DFT results

V4CuAgGa2 intermetallic (Pm, #6) by HSE12s (remark: doubtful) -> energy of mixing from V2CuGa and V2AgGa in the P21/m structure 9.477 meV/atom